r2SCAN on r2SCAN+rVV10 geometries run on (101) surface of α-cristobalite SiO₂ with a single-silanol density of 4.9 nm⁻², Zr atom (in C9H17N2O3Zr; bonded to 2 N and 3 C, and to O of the surface) of the adsorbed product of the step O-Zr(C5H5)(NMe2)2* + O3 → O-Zr(NMe2)2(C5H5O3)* (earlier: ZrCp(NMe2)3 binds at O-H and loses NMe2 as HNMe2), coverage 0.61 × 10¹⁴ cm⁻² (remark: the product may have lower forms) finished: Bader charge of Zr (ground state) = 2.30 e, Bader charge of Zr (with the core hole, counting its charge) = 2.19 e, adsorbate's gain of Bader electrons with the core hole (which overstates the charge transfer) = 0.18
HSE06 run on a Si vacancy near the interface of Si3N4 on Si(001), 9.3 Å into the Si from interface 1, at a site bonded to 4 Si (remark: one site in one model; a nearby site is lower; a lower state of another sort isn't counted; this method missed its lab check) finished: vertical level above valence band of Si (charge +1 to 0) = 0.33 eV, relaxation energy after the vertical transition (charge +1 to 0) = 0.07 eV, mass-weighted displacement ΔQ between the charge states (+1/0) = 8.6 amu^½ Å
ωB97M-V/SMD//B3LYP-D4 run on the aqueous cleavage of the Hf-O bond of Hf(OSiH3)2(OH)-OSiH3 (a cluster model of a silicate of Hf) by HF with H3O⁺, 3 further explicit waters, etchant at 1 mol/L, its parts already together, a path on which the metal first binds the new group (remark: this method missed its lab check; in ωB97M-V/SMD it lies below a neighboring minimum, so is no barrier from that side; includes the metal's uptake of water; the metal may hold too few waters; forms with a further bridge, which can be much lower, were left out) finished: Gibbs energy of the second transition state relative to the separated reactants (H transfer, 25 °C) = -97.1 kJ/mol
r2SCAN+rVV10 run on bare Cu(111) surface, Hf atom (bonded to 4 N, and to Cu of the surface) of intact adsorbed Hf(NEtMe)4, coverage 0.67 × 10¹⁴ cm⁻² finished: shortest bond length Hf-N = 2.04 Å, longest bond length Hf-N = 2.14 Å, bond length Hf-Cu (to the surface) = 3.07 Å, height above the adsorbate-free surface's top heavy atom = 2.9 Å
PBEsol on rescaled r2SCAN geometries run on added fluorine atom in amorphous Ta₅₀C₂₅N₂₅, ensemble average over cells, strongest binding site half occupied when equilibrated with ideal F₂ gas (remark: not checked against measurements; a site's energy may be too low, if the glass itself settled; a most stable site has a host atom moved to another place, and a lower one may have been missed; the glass itself settled at a site, which makes this unsure; a learned potential made the glass) finished: log10 of the gas pressure in bar (25 °C) = -111.9, log10 of the gas pressure in bar (100 °C) = -87.7, log10 of the gas pressure in bar (400 °C) = -44.9
HSE06 on r2SCAN geometries run on a-InGaZnO (In:Ga:Zn = 1:2:1), O atom (bonded to 3 Ga; 2.66 Å from the defect) at an O vacancy (charge +2; the missing O was bonded to 1 In, 1 Ga and 1 Zn; nearest metals Ga at 1.9 Å, Zn at 2.1 Å, In at 3.0 Å, In at 3.1 Å and In at 3.4 Å) (remark: such values missed their lab check; a learned potential made the glass; the structure isn't a minimum in HSE06; includes a lasting rearrangement of the glass) finished: quadrupole coupling C_Q of ¹⁷O = 6.62 MHz
harmonic transition-state theory on rev-vdW-DF2 run on reaction Rh(CH2CHCH2)(CO)2* → Rh(CH2CHCH2)(CO)* + CO* on Si-terminated MnP-type RhSi(011) (axes b < a < c) precovered with 7.6 CH3 per nm², A = 1.58 nm² (remark: this method missed its lab check on clean surfaces' barriers; the barrier may be far too high, as the path may not begin at the reactant's lowest pose; the layer rearranges into a higher form than its reference, and a lower one may exist; the search may have missed a lower arrangement of the layer; may be too fast, as any rise to the separated fragments isn't counted) finished: log10 of the reaction probability per collision from the gas (300 °C, if the layer doesn't block it) = -8.4
r2SCAN ΔSCF on r2SCAN+rVV10 geometries run on Ru(0001)-p(2×2)-O (θ = 1/4, hcp sites), N atom (bonded to O and Co) of intact adsorbed Co(CO)3(NO), coverage 0.99 × 10¹⁴ cm⁻² (remark: its lab check passed, but had no case like this) finished: core-level N 1s binding energy (from the Fermi level, calibrated to one measured line) = 400.37 eV